[PBE0-D3(BJ)//ωB97X-D3(BJ)] the gas-phase dissociative ionization e⁻ + SbCl2(OMe) → SbCl(OMe)⁺ + Cl + 2 e⁻ (remark: not checked against measurements): thermodynamic threshold (T = 0 K) = 11.16 eV
[ωB97M-V//ωB97X-D3(BJ)] gas-phase DEA channel Pd(PF3)3 + e⁻ → Pd(PF3)2⁻ + PF3 (remark: not checked against measurements): thermodynamic threshold (T = 0 K) = 0.28 eV
[CCSD(T)//ωB97X-D3(BJ)] gas-phase dissociative ionization e⁻ + AlMe(OH) → Al(OH)⁺ + CH3 + 2 e⁻ (remark: not checked against measurements): thermodynamic threshold (T = 0 K) = 10.33 eV
[r²SCAN-D4//ωB97X-D3(BJ)] gas-phase ion-pair formation e⁻ + AlCl2(OPh) → AlCl2⁺ + OPh⁻ + e⁻ (remark: not checked against measurements): thermodynamic threshold (T = 0 K) = 9.64 eV
[ωB97M-V//ωB97X-D3(BJ)] reaction SnF2(OH)2(g) + e⁻ → SnF(OH)2⁺(g) + F⁻(g) + e⁻ (remark: not checked against measurements): thermodynamic threshold (T = 0 K) = 10.06 eV
[ωB97M-V//ωB97X-D3(BJ)] reaction VO(OH)2(g) + e⁻ → VO(OH)⁺(g) + OH(g) + 2e⁻ (remark: not checked against measurements): thermodynamic threshold (T = 0 K) = 12.73 eV
[ωB97M-V//ωB97X-D3(BJ)] the gas-phase dissociative ionization e⁻ + ZnCl(OH) → ZnCl + OH⁺ + 2 e⁻ (remark: not checked against measurements): thermodynamic threshold (T = 0 K) = 17.10 eV
[CCSD(T)//ωB97X-D3(BJ)] the gas-phase dissociative electron attachment e⁻ + PdOCl → PdCl⁻ + O (remark: not checked against measurements): thermodynamic threshold (T = 0 K) = 0.50 eV
[ωB97M-V//ωB97X-D3(BJ)] gas-phase EI fragmentation ZrCl2Br2 + e⁻ → [ZrCl2Br]⁺ + Br + 2e⁻ (remark: not checked against measurements): thermodynamic threshold (T = 0 K) = 11.92 eV
[r²SCAN-D4//ωB97X-D3(BJ)] gas-phase ion-pair formation e⁻ + Si(CH2SiMe3)(OMe)3 → Si(CH2SiMe3)(OMe)2⁺ + OCH3⁻ + e⁻ (remark: not checked against measurements): thermodynamic threshold (T = 0 K) = 9.14 eV
[r²SCAN-D4//ωB97X-D3(BJ)] gas-phase dissociative electron attachment e⁻ + CuCp(NCMe) → Cu(NCMe)⁻ (as loosely held pieces) + Cp, NCMe: acetonitrile (remark: not checked against measurements): thermodynamic threshold (T = 0 K) = 2.41 eV
[ωB97M-V//ωB97X-D3(BJ)] dissociative electron capture by gaseous GaOCl to give GaO + Cl⁻ (remark: not checked against measurements): thermodynamic threshold (T = 0 K) = 0.03 eV
[r²SCAN-D4//ωB97X-D3(BJ)] dissociative electron ionisation of an isolated InHCl2 molecule giving neutral InCl2, H⁺ and 2 outgoing electrons (remark: not checked against measurements): thermodynamic threshold (T = 0 K) = 16.34 eV
[PBE0-D3(BJ)//ωB97X-D3(BJ)] gas-phase ion-pair formation e⁻ + InMe3(py) → InMe3⁻ + pyridine⁺ + e⁻, py: pyridine (remark: not checked against measurements): thermodynamic threshold (T = 0 K) = 9.41 eV
[CCSD(T)//ωB97X-D3(BJ)] dissociative electron capture by gaseous SnH2I2 to give SnH2I + I⁻ (remark: not checked against measurements): thermodynamic threshold (T = 0 K) = -0.32 eV
[B2GP-PLYP-D3(BJ)//ωB97X-D3(BJ)] gas-phase dissociative electron attachment e⁻ + Hf(NH2)(NMe2)2 → Hf(NMe2)2⁻ + NH2 (remark: not checked against measurements): thermodynamic threshold (T = 0 K) = 4.32 eV
[B2GP-PLYP-D3(BJ)//ωB97X-D3(BJ)] the gas-phase dissociative electron attachment e⁻ + InH(NH2)2 → In(NH2)2 + H⁻ (remark: not checked against measurements): thermodynamic threshold (T = 0 K) = 2.43 eV
[B2GP-PLYP-D3(BJ)//ωB97X-D3(BJ)] gas-phase dissociative electron attachment e⁻ + MgH(vinyl) → Mg(vinyl) + H⁻ (remark: not checked against measurements): thermodynamic threshold (T = 0 K) = 2.35 eV
[PBE0-D3(BJ)//ωB97X-D3(BJ)] the gas-phase dissociative electron attachment e⁻ + MgCl(SH) → Mg(SH)⁻ + Cl (remark: not checked against measurements): thermodynamic threshold (T = 0 K) = 3.27 eV
[CCSD(T)//ωB97X-D3(BJ)] gas-phase dissociative electron attachment e⁻ + RhMeF2 → RhF2⁻ + CH3 (remark: not checked against measurements): thermodynamic threshold (T = 0 K) = -0.76 eV
[ωB97M-V//ωB97X-D3(BJ)] the gas-phase ion-pair formation e⁻ + Mo(iPrCp)2H2 → Mo(iPrCp)H2⁺ (rearranged) + iPrCp⁻ + e⁻ (remark: not checked against measurements): thermodynamic threshold (T = 0 K) = 9.57 eV
[ωB97M-V//ωB97X-D3(BJ)] gas-phase dissociative electron attachment e⁻ + SnH3(OiPr) → SnH3 + OiPr⁻ (remark: not checked against measurements): thermodynamic threshold (T = 0 K) = 1.57 eV
[PBE0-D3(BJ)//ωB97X-D3(BJ)] dissociative electron attachment to gas-phase LaF3 yielding LaF2⁻ + F (remark: not checked against measurements): thermodynamic threshold (T = 0 K) = 5.67 eV
[r²SCAN-D4//ωB97X-D3(BJ)] the gas-phase dissociative electron attachment e⁻ + YCl2Br → YClBr⁻ + Cl (remark: not checked against measurements): thermodynamic threshold (T = 0 K) = 4.09 eV